Computed values

## B6AlSb7 [Cm], +1.2% uniaxial strain along [100]
PET-OMAD-S+D3(BJ) (machine-learned potential) results
V/N: 19 Å3/atom

## Zn2Hg2S3Se [#6], lattice fixed to that of Cd2Zn2S3Se
hybrid DFT (HSE06) results
calculated electronic band gap: 1.1 eV

## Cu2AgCo [#191]
DFT (PBE) results
V/N: 16 Å3/atom

## BiAs (bismuth arsenide) [#160], lattice fixed to that of BiSb
DFT (PBE) results
average nearest-neighbour interatomic distance: 2.928 Å
mean As-site bond distance (CN = 3): 2.928 Å

## MoWS4 [#160], +3% strain along the [11-20] axis, no transverse cell relaxation
PBE+D3(BJ) results
me*: 0.64 m0

## NiAuPd2In2 [P3m1]
SevenNet-0 (machine-learned potential) results
min. optical phonon freq. at Γ (imag. as negative): 51.26 cm⁻¹

## ZnCdTe2 [#156]
mBJ results
me*: 0.16 m0

## NbP [P-6m2]
DFT (PBEsol) results
DOS near EF (about ±0.2 eV): 0.252 states/eV per atom
mean carrier speed at the Fermi energy: 3.161 10⁵ m/s

## HfO2 (hafnium oxide) [#29]
AM05 results
harmonic average of the effective mass of holes over crystal directions: 1.917 m0

## Pt3ZrS4Se4 [#156]
DFT (PBE) results
DOS near EF (about ±0.4 eV): 0.168 states/eV per atom

## ZnHgCd3Se5 [#9]
DFT (r2SCAN) results
V/N: 28 Å3/atom

## HfV2CN2 [#139], lattice fixed to that of Zr2HfCN2
DFT (PBEsol) results
average nearest-neighbour interatomic distance: 2.108 Å
mean V-site bond distance (CN = 6): 2.270 Å

## HfSiC2 [R3m]
HSE06@PBE results
calculated electronic band gap: 2.0 eV

## SnGe3S2Se2 [#6], -2.4% [010] uniaxial strain
PBEsol0 results
calculated Eg^dir: 2.312 eV

## Zn3Ge2 [#127], under 12 GPa
DFT (PBE) results
V/N: 16 Å3/atom

## Sr2HfMnO6 [P4/mmm]
TPSS results
remark: not the ground state
highest spin moment of any atom: 2.532 μ_B

## Al3Co3Ti2 [#115]
EAM (force field) results
shear modulus (VRH average): 44.52 GPa
VRH Young's modulus: 119.9 GPa
c11: 167.8 GPa
c12: 114.2 GPa
c13: 113.5 GPa
c33: 153.5 GPa

## 3R-MoSSe [R3m]
PBE+D3(BJ) results
calculated Eg^dir: 1.652 eV

## NbWS3Se [P3m1], -2.4% biaxial strain in the (0001) plane, other dimensions held
DFT (LDA) results
DOS near EF (about ±0.2 eV): 0.424 states/eV per atom

## Li3PSeS3 [#40]
MACE-MPA-0+D3(BJ) (machine-learned potential) results
enthalpy of formation: -1.0 eV per atom

## hexagonal lanthanum bromide, +1.2% equibiaxial strain in (0001)
DFT (PBEsol) results
static relative permittivity: 10

## Ti3HfN2 [#38]
DFT (PBEsol) results
DOS near EF (about ±0.2 eV): 0.475 states/eV per atom

## Bi2Sb2S3Te3 [#12]
PBE+D3(BJ) results
enthalpy of formation: -0.3 eV per atom

## Ga2BaAs2 [#14], -4.5% equibiaxial strain in (010)
PET-OMAD-S (machine-learned potential) results
E_strained − E_unstrained: 28.38 meV/atom
half-trace of the in-plane stress tensor (compression negative): -4.222 GPa

## Mg2Br3I [#156], -1.5% [11-20] uniaxial strain
GW (G0W0@PBE) results
calculated Eg^dir: 4.651 eV

## Cr2CaPAs [#107]
MACE-MPA-0 (machine-learned potential) results
remark: doubtful: it relaxed to a cell whose proportions differ from the given one's by over 8%
min. optical phonon freq. at Γ (imag. as negative): 35.24 cm⁻¹

## In5PSb4 [#160]
PET-OMat-S (machine-learned potential) results
c44: 15.54 GPa

## FeNi [#187], +3% [1-100]/[0001] shear strain
PET-OMat-S (machine-learned potential) results
E_strained − E_unstrained: 2.072 meV/atom
shear stress: 1.956 GPa

## 4H-silver
DFT (PBE) results
DOS near EF (about ±0.2 eV): 0.283 states/eV per atom
mean carrier speed at the Fermi energy: 13.41 10⁵ m/s
shear modulus (VRH average): 28.58 GPa
VRH Young's modulus: 77.75 GPa
c11: 129.7 GPa
c12: 79.74 GPa
measured: Ag (Fm-3m): shear modulus 30.3 GPa (293 K, isotropic aggregate), Young's modulus 75.8 GPa (298 K)

## Ti2MgSrO6 [#225]
DFT (PBEsol) results
me*: 0.55 m0

## rammelsbergite (nickel diarsenide) [#58], +2.4% equibiaxial strain in (001)
DFT (PBEsol) results
maximum first-shell bond length around nickel: 2.385 Å
out-of-plane strain ε⊥ for the (001) orientation: -2.521 %

## NiCoTiSi6 [#156], +1% [11-20] uniaxial strain
DFT (PBE) results
V/N: 14 Å3/atom